Computed values

Task: estimate the rev-vdW-DF2 result for Ru(CH3C(O)CC(CH3)O)(acac)2 adsorbed on Al-terminated RuAl(100) (acac: acetylacetonate) (remark: close to its periodic image, so may depend on the cell's size).
Answer: net Bader charge on the adsorbate -4.83 e, work function change on adsorption (one adsorbate per 1.61 nm²) -0.04 eV and highest harmonic wavenumber of the adsorbate 3077 cm-1

Q: What does HSE06 on r²SCAN geometries give for an O atom (bonded to 2 In, 1 Ga and 1 Zn; to 1 In, 1 Ga and 1 Zn without the defect; 2.84 Å from the defect) at interstitial H (charge -1; as H on metal; nearest metals In at 1.7 Å, Ga at 3.1 Å, Ga at 3.5 Å, Zn at 3.7 Å and Ga at 3.7 Å) in amorphous InGaZnO4 with a low mass density of 5.24 g cm⁻³ (remark: such values missed their lab check; a learned potential made the glass; usually not the lowest form at this charge)?
A: The quadrupole coupling C_Q of ¹⁷O is -2.89 MHz.

Q: What does HSE06+rVV10 on r²SCAN+rVV10 geometries give for free-standing h-BN monolayer with one B vacancy, the 3 atoms bordering it swapped for O, plus one Zr adatom (remark: not checked against measurements; the highest hop lies on one face, not in the crossing; assumes that the spin changes freely)?
A: The barrier to pass through the sheet from its deepest site is 1.68 eV.

Q: What does harmonic transition-state theory on rev-vdW-DF2 give for the reaction Ru(dmbd)(CO)2* → Ru(dmbd)(CO)* + CO* on Ru(10-15) (dmbd: 2,3-dimethylbutadiene) (remark: this method missed its lab check on barriers; the barrier may be far too high, as the path may not begin at the reactant's lowest pose; the path may not begin at the reactant's pose)?
A: The log10 of the backward rate constant in s⁻¹ (300 °C, per site at unit coverages) is 7.7.

Q: What does PBEsol on HSE06 geometries give for interstitial N in wurtzite AlN (charge -2, spin 1/2, about Cs symmetry, nucleus: Al with 4 N at 1.77 to 1.90 Å, 3.1 Å from the atom with the most spin) (remark: this charge is never the stable one; the sign means little, as η is near 1)?
A: The quadrupole coupling eQVzz/h of ²⁷Al is -10.6 MHz.

Task: estimate the PBE0-D3(BJ) result for the gas-phase reaction SiMe3Cl + H2O → SiMe2Cl(OH) + CH4 (remark: not checked against measurements; the barrier from the reactants' complex may be much higher).
Answer: activation enthalpy at 298 K (one step, from separated reactants) 173.5 kJ/mol and activation entropy at 298 K and 1 bar (one step, from separated reactants) -145 J/(mol K)

Q: What does r²SCAN+rVV10 give for the polar Pca2₁ phase of Hf0.5Zr0.5O2 with 6.25 cat.% Ti ((001) epitaxial film, biaxial strain of -1%, alloy modelled by one Hf15Zr15Ti2O64 SQS, spatially uniform switching by oxygen transit through the metal planes, via Pbcm)?
A: The volume per cation site (at the transition state) is 32.24 Å³ and the computed band gap (at the transition state) is 3.53 eV.

Q: What does PBEsol give for polar orthorhombic (Pca21) ZrO2 with N on 3.12% of the anion sites and compensating vacancies on 1.56% of the O sites (stress-free, Zr32O61N2 cell) (remark: not checked against measurements)?
A: The Hill bulk modulus is 211 GPa and the Hill shear modulus is 99 GPa.

Q: What does r²SCAN ΔSCF give for an In atom (neighbours O at 2.02, 2.07, 2.09, 2.23 and 2.37 Å; nearest metal Ga at 3.28 Å; 2.66 Å from the defect) at interstitial H (charge +1; as a hydroxyl; nearest metals Ga at 2.4 Å, In at 2.6 Å, In at 2.7 Å, In at 3.0 Å and Ga at 3.3 Å) in amorphous In-Ga-Zn oxide (In:Ga:Zn = 2:2:1) (remark: not checked against measurements; a learned potential made the glass; includes a lasting rearrangement of the glass; without the cell's charged background, about 0.2 eV higher per unit of positive charge)?
A: The core-level In 3d binding-energy shift (relative to its element's mean in the defect-free film) is 0.39 eV.

Q: What does r²SCAN ΔSCF on r²SCAN+rVV10 geometries give for a C atom (in C2H6N; bonded to 3 H and N; C-N 1.47 Å) of reacted Ta(NMe2)5 (split into C8H24N4Ta (on Mo and O) and C2H6N (on Mo)) on Mo(110), with half a layer of O in threefold hollows (2×1) (coverage 0.89 per nm²) (remark: its lab check passed, but had no case like this; other products may be lower)?
A: The core-level C 1s binding energy (from the Fermi level, calibrated to one measured line) is 285.21 eV.

Q: What does r²SCAN + T-matrix and Boltzmann transport give for a C dopant on an Al site in zincblende AlAs (charge state q = 0, spin S = 1/2, defect density 1×10²⁰ cm⁻³) (remark: this method missed its lab check; leaves out scattering by the defect's spin or reorientation; the change in the bonds probably reaches beyond the atoms calculated)?
A: The mean phonon-defect scattering rate from the force-constant change alone (0.5 THz) is 0.018 ns⁻¹, the mean phonon-defect scattering rate from the force-constant change alone (1 THz) is 0.31 ns⁻¹, the mean phonon-defect scattering rate from the force-constant change alone (1.5 THz) is 1.8 ns⁻¹, the mean phonon-defect scattering rate from the force-constant change alone (2 THz) is 7.4 ns⁻¹, the mean phonon-defect scattering rate from the force-constant change alone (3 THz) is 32 ns⁻¹ and the mean phonon-defect scattering rate from the force-constant change alone (4 THz) is 20 ns⁻¹.

Q: What does r²SCAN ΔSCF give for a F dopant on an O site paired with a N vacancy defect in N2 O1 Si2 in #36 (charge -2, atom: F with 1 Si at 1.71 Å, part of the defect) (remark: such values missed their lab check, which had only other elements)?
A: The core-level F 1s binding-energy shift (relative to F on O's site at charge +1) is -6.03 eV, the initial-state part of the F 1s shift (relative to F on O's site at charge +1) is -5.65 eV and the final-state (screening) part of the F 1s shift (relative to F on O's site at charge +1) is -0.38 eV.

Task: estimate the r²SCAN ΔSCF result for interstitial B in zincblende SiGe in #216 (an ordered alloy, charge +1, atom: B with 1 Si at 2.02 Å and 4 Ge at 2.15 to 2.34 Å, part of the defect) (remark: such values missed their lab check, which had only other elements; one k-point can split like atoms by about 0.3 eV).
Answer: core-level B 1s binding-energy shift (relative to B on Ge's site at charge -1) 1.68 eV, initial-state part of the B 1s shift (relative to B on Ge's site at charge -1) 2.00 eV and final-state (screening) part of the B 1s shift (relative to B on Ge's site at charge -1) -0.32 eV

Task: estimate the r²SCAN molecular dynamics result for the recoil ejection of OH from the surface of rearranged form of amorphous SiO2 with OH (7.304 eV center-of-mass recoil of OH along the outward normal, with its O atom 0.31 Å below the highest atom and 1 O-Si bond to the substrate, cell area 1.45 nm², T = 0 K, one trajectory) (remark: a learned potential made the glass).
Answer: kinetic energy of the OH along the normal (at 6.19 fs) 5.46 eV, kinetic energy of the OH along the normal (at 13.68 fs) 3.17 eV, kinetic energy of the OH along the normal (at 22.63 fs) 1.68 eV, kinetic energy of the OH along the normal (at 36.13 fs) 0.91 eV and kinetic energy of the OH along the normal (at 54.13 fs) 0.59 eV

Q: What does HSE06-D3(BJ) on r²SCAN+rVV10 geometries give for a parallel bilayer of GaSe-type AlTe on InSe in AbbA BccB stacking (sites lettered from the bottom, anions in capitals, strained to a common lattice) (remark: not checked against measurements)?
A: The electrostatic potential step (vacuum above minus below) is 78.8 mV.

Task: estimate the PBEsol result for Ir cluster with 6 atoms on Cu(100) (best structure from the search, no reaction with the substrate) (remark: the same calculation in r2SCAN+rVV10 missed its lab check; a larger cell may hold a lower, longer shape; rests on an intact structure that is metastable against reacting with the surface).
Answer: energy to split into adsorbed clusters of 3 and 3 atoms 2.56 eV

Q: What does r²SCAN+rVV10//PBE0-D3(BJ) give for the gas-phase reaction AlH(CH3)Cl → AlHCl + CH3 (remark: not checked against measurements)?
A: The reaction enthalpy at 298 K is 320.5 kJ/mol.

Q: What does DLPNO-CCSD(T)/CBS//B3LYP-D4 plus ωB97M-V/SMD solvation give for the aqueous reaction HF + GeH(OH)2(SiH3) → H2 + GeF(OH)2(SiH3) (undissociated molecules at 1 mol/L in pure water, no explicit solvent) (remark: checked against only a few measurements; the continuum hydrates HF too weakly)?
A: The Gibbs energy of reaction at 25 °C is -50.6 kJ/mol.

Q: What does transition-state theory on r²SCAN+rVV10 give for the reaction SiH2Cl2(g) → SiHCl2* + H* (dissociative adsorption) at two neighbouring atoms of a step's edge (bare Si and bare Si) on otherwise H-covered Si(001)-(2×1) with SB steps (nonrebonded) (4.73 nm² simulation cell) (remark: this method missed its lab check on barriers; a spin crossing wasn't calculated)?
A: The log10 of the rate constant of crossing the barrier in s⁻¹ (from the adsorbed state, 800 °C) is 10.7 and the log10 of the rate constant of crossing the barrier in s⁻¹ (from the adsorbed state, 1000 °C) is 10.9.

Q: What does scalar-relativistic ωB97M-V give for an isolated neutral P–Cs atom pair (lowest state found, referenced to the free atoms) (remark: not checked against measurements)?
A: The interaction energy (0.6 Å apart) is 889.4 eV, the interaction energy (0.7 Å apart) is 539.8 eV, the interaction energy (0.8 Å apart) is 343.6 eV, the interaction energy (0.9 Å apart) is 231.5 eV, the interaction energy (1 Å apart) is 161.5 eV and the interaction energy (1.1 Å apart) is 112.0 eV.

Q: What does rev-vdW-DF2 give for one Mo atom filling a single Nb vacancy 3.3 Å beneath the Si-terminated (10-12) facet of NbSi2?
A: The height of Mo above the clean surface's top atoms is -3.32 Å, the displacement of Mo from the lattice site is 0.04 Å, the distance from Mo to the nearest Si is 2.56 Å, the Bader charge of Mo is 0.21 e and the largest displacement of a host atom is 0.09 Å.

Task: estimate the HISS result for F on O's site in amorphous Ga-Zn oxide (Ga:Zn = 2:1) (at an O site originally bonded to Ga at 1.84 Å, Ga at 1.86 Å, Ga at 1.89 Å) (remark: a learned potential made the glass; not checked against measurements; one site in one model).
Answer: reaction energy of filling the O vacancy (negative if favourable) (from ½F2, charge 0 when empty and +1 when filled, Fermi level at the conduction band minimum) -3.95 eV and reaction energy of filling the O vacancy (negative if favourable) (from ½F2, charge +2 when empty and +1 when filled, Fermi level at the conduction band minimum) -5.80 eV

Task: estimate the HSE06 on r²SCAN geometries result for a Ga atom (neighbours O at 1.87, 1.91, 1.93, 2.06 and 2.11 Å; nearest metal Zn at 2.91 Å; 2.4 Å from the defect) at an O vacancy holding one H (charge 0; as H on metal; the missing O was bonded to 2 Ga and 2 Zn; nearest metals Zn at 1.9 Å, Zn at 2.0 Å, Ga at 2.4 Å, Ga at 2.4 Å and Zn at 3.1 Å) in non-crystalline Ga-Zn oxide of metal composition Ga:Zn = 1:1 (remark: not checked against measurements; a learned potential made the glass; this method's Ga and In couplings were 30 to 70% too small in two measured radicals; the isotropic part lacks core polarization; this form is never the stable one in HSE06).
Answer: isotropic ⁶⁹Ga hyperfine coupling 52.0 MHz, principal ⁶⁹Ga hyperfine value (smallest in size) 47.3 MHz, principal ⁶⁹Ga hyperfine value (middle in size) 48.2 MHz and principal ⁶⁹Ga hyperfine value (largest in size) 60.6 MHz

Task: estimate the HSE06 on r²SCAN geometries result for a Ga atom (bonded to 4 O; to 5 O without the defect; 2.98 Å from the defect) at interstitial H (charge -1; as H on metal; nearest metals Ga at 1.7 Å, In at 2.0 Å, In at 2.7 Å, Ga at 3.0 Å and In at 3.6 Å) in non-crystalline In-Ga oxide of metal composition In:Ga = 1:1 (remark: such values missed their lab check; a learned potential made the glass; usually not the lowest form at this charge).
Answer: quadrupole coupling C_Q of ⁷¹Ga -14.6 MHz

Q: What does HSE06 on r²SCAN geometries give for an O atom (bonded to 3 Ga; to 3 Ga and 1 Zn without the defect; 2.75 Å from the defect) at an O vacancy holding one H (charge -1; as H on metal; the missing O was bonded to 3 Ga; nearest metals Ga at 1.6 Å, Ga at 1.8 Å, Ga at 2.1 Å, Ga at 3.4 Å and Ga at 3.4 Å) in amorphous Ga-Zn oxide (Ga:Zn = 5:1) (remark: such values missed their lab check; a learned potential made the glass; metals trap two of the electrons, and in HSE06 such forms are almost never as stable as charge +1)?
A: The quadrupole coupling C_Q of ¹⁷O is 3.53 MHz.

Task: estimate the transition-state theory on r²SCAN+rVV10 result for the etch step (*N)2(*NH)SiF + H2O(g) → (*N)(*NH)SiF(OH) + *NH (H2O breaking the Si-N back bond (to *N)) on (0001) surface of β-Si3N4 with 6.0 NH2 nm⁻² and 6.0 NH nm⁻² (in-plane supercell area: 1.50 nm2) (remark: this method missed its lab check on barriers; a lower path may exist).
Answer: log10 of the rate of crossing the barrier in s⁻¹ (from the gas at 1 Torr, per free site, 25 °C) -32.9, log10 of the rate of crossing the barrier in s⁻¹ (from the gas at 1 Torr, per free site, 250 °C) -18.1, log10 of the rate of crossing the barrier in s⁻¹ (from the gas at 1 Torr, per free site, 600 °C) -10.1, log10 of the rate constant of crossing the barrier in s⁻¹ (from the adsorbed state, 25 °C) -29.8, log10 of the rate constant of crossing the barrier in s⁻¹ (from the adsorbed state, 250 °C) -12.3 and log10 of the rate constant of crossing the barrier in s⁻¹ (from the adsorbed state, 600 °C) -3.0

Q: What does optB88-vdW//rev-vdW-DF2 give for the surface reaction Al(CH3CH(CH2)CH3)[MeC(NMe)2]* → Al(CH3CH(CH2)CH3)* + MeC(NMe)2* on IrAl(110) terminated by Al and Ir (Me-amd: N,N'-dimethylacetamidinate) (remark: this method puts whole depositions too far uphill)?
A: The reaction energy (each species adsorbed separately) is 0.30 eV.

Q: What does r²SCAN+rVV10 give for an unsupported 6-cation-layer Hf0.5Zr0.5O2 (100) slab cleaved from the monoclinic P21/c phase (Hf and Zr alternating plane by plane, 1 surface O swapped for 2 Cl apiece on each side of a cell of area 27 Å²) (remark: not checked against measurements; the k-mesh can miss a band edge)?
A: The electron affinity (from the bulk band edge, mean of both faces) is 4.74 eV.

Q: What does r2SCAN give for an O atom (bonded to 3 In and 1 Zn; to 3 In and 2 Zn without the defect; 3.08 Å from the defect) at an O vacancy holding two H (charge 0; as two H on metals; the missing O was bonded to 1 In and 3 Zn; nearest metals Zn at 1.9 Å, Zn at 2.1 Å, Zn at 2.3 Å, In at 2.6 Å and Zn at 3.1 Å) in amorphous In-Ga-Zn-O (In:Ga:Zn = 1:1:4) (remark: such values missed their lab check; a learned potential made the glass)?
A: The quadrupole coupling C_Q of ¹⁷O is -0.76 MHz and the field-gradient asymmetry η is 0.46.

Q: What does RPBE on rescaled r²SCAN geometries give for H trapped at a vacancy of Mo in Mo2C in Pbcn (H next to 3 Mo and 1 C, including the vacancy's formation, H taken from H2 gas, removed Mo referred to the pure element) (remark: not checked against measurements)?
A: The solution energy (without zero-point energy) is 2.44 eV and the solution energy (with zero-point energy from r2SCAN) is 2.49 eV.

Q: What does PBEsol on HSE06 geometries give for an O vacancy with added 2 H (charge +4; 0.7 Å into the amorphous InGa3Zn2O8 from the interface; nearest its centre are O at 1.4 Å, Ga at 1.8 Å and O at 1.9 Å) in a stack of non-crystalline Al2O3 layer over a non-crystalline InGa3Zn2O8 underlayer (remark: atoms' shifts narrowly missed their lab check; one small model of the interface; includes a wider rearrangement of the stack; the passivant doesn't stay bonded at the defect)?
A: The initial-state O 1s binding-energy shift caused by the defect (one atom 3.7 Å from the defect's centre) is 0.88 eV, the initial-state O 1s binding-energy shift caused by the defect (one atom 3.8 Å from the defect's centre) is 0.85 eV, the initial-state Zn 2p binding-energy shift caused by the defect (one atom 3.9 Å from the defect's centre) is 0.66 eV, the initial-state O 1s binding-energy shift caused by the defect (one atom 3.9 Å from the defect's centre) is 0.95 eV, the initial-state Ga 2p binding-energy shift caused by the defect (one atom 4.0 Å from the defect's centre) is 1.00 eV and the initial-state Al 2p binding-energy shift caused by the defect (one atom 4.3 Å from the defect's centre) is 0.94 eV.

Q: What does r²SCAN + Boltzmann transport give for CsCl-type LiAg in Pm-3m (remark: this method missed its lab check)?
A: The phonon-limited resistivity at 295 K is 7.54 μΩ cm, the phonon-limited resistivity at 373 K is 9.71 μΩ cm and the phonon-limited resistivity at 673 K is 17.9 μΩ cm.